First-principles data

Ba3Tb2O5Cl2 in I4/mmm by GW (G₀W₀@r2SCAN) (remark: 4f levels left out) => calculated band gap 5.70 eV
ZnPd₄Mg₂La in No. 166 by r2SCAN => reflectance (450 nm) 49 %, reflectance (550 nm) 58 %, reflectance (633 nm) 71 %, reflectance (650 nm) 72 %
C₁₄H₂₄Cl₁₂MnN₈Nb₆ in No. 225 by r2SCAN+rVV10 => electron density of states mass 16 m_e, effective density of conduction states at 300 K 1.6e+21 per cm³, distance to the next conduction band of its spin 0.00 eV, distance to the conduction bottom of the other spin 0.01 eV, hole mass 10 m_e, hole density of states mass 5.1 m_e
C₄₈H₂₆S₂ in No. 5 by HSE06 => calculated least direct gap 2.71 eV, calculated band gap with spin-orbit coupling 2.70 eV
Sc₂OCl₂ in No. 12 by r2SCAN+rVV10 => shear modulus 20.7 GPa, Young's modulus 52.3 GPa, Poisson ratio 0.27, density 3.00 g/cm³, hydrostatic bulk modulus 32.2 GPa, universal anisotropy index 3.7
Na2Mn(SeO4)2·2H2O in P21/c by r2SCAN+U => nearest neighbours (H–O) 0.98 Å, nearest neighbours (Se–O) 1.63 Å, nearest neighbours (Mn–O) 2.15 Å, nearest neighbours (Na–O) 2.36 Å
FeAgCsF₆ in No. 62 by r2SCAN+U shifted to the HSE06 gap => calculated onset above band gap 0.00 eV, onset of direct absorption at 10 per μm 2.52 eV, direct absorption at 589 nm 0.00 per μm, efficiency of an ideal solar cell 0.5 μm thick by direct absorption 12.6 %
C₁₃H₁₃NO₅ in No. 7 by r2SCAN+rVV10 => energy above hull 173 meV/atom, cohesive energy 5.05 eV/atom, density 1.49 g/cm³
C₈H₂₈AgBiBr₈N₄ in No. 2 by r2SCAN+rVV10 => energy above hull 43 meV/atom, cohesive energy 3.68 eV/atom, density 3.07 g/cm³, formation energy with spin-orbit coupling -0.397 eV/atom
GaAuSr in No. 44 by r2SCAN => absorption of a small sphere in water (400 to 700 nm) 21 μm²/μm³, absorption of a small sphere in water (700 to 1350 nm) 5.0 μm²/μm³
BeLi₄O₃ in No. 9 by r2SCAN => electron effective mass 0.66 electron masses
Sn₅InMg₆ in No. 71 by r2SCAN => elastic constant (C44) 11.2 GPa, elastic constant (C55) 18.9 GPa, elastic constant (C66) 11.6 GPa
AuZr₂ in No. 12 by r2SCAN (remark: metallic, and in good metals electrons carry most of the heat) => bulk over shear modulus 3.15, longitudinal sound speed 4.17 km/s, transverse sound speed 1.97 km/s, mean sound speed 2.22 km/s, Debye temperature 239 K, minimum lattice thermal conductivity 0.59 W/(m K)
SnAl₃IrY₃Ge in No. 174 by r2SCAN => interband ε2 (0.5 eV) 13, interband ε2 (0.75 eV) 6.0, interband ε2 (1 eV) 9.1, interband ε2 (1.25 eV) 14, interband ε2 (1.5 eV) 17, interband ε2 (2 eV) 18
TaCuF₆ in No. 87 by r2SCAN => energy above hull 67 meV/atom, cohesive energy 5.04 eV/atom, density 4.61 g/cm³, formation energy with spin-orbit coupling -2.895 eV/atom
Al₇Ta₈ in No. 136 by r2SCAN => electrons per atom (filled shells, Ta 5d) 4.1, band centre from the Fermi level (filled shells, Ta 5d) -2.08 eV, electrons per atom (filled shells, Al 3p) 2.3, band centre from the Fermi level (filled shells, Al 3p) -3.39 eV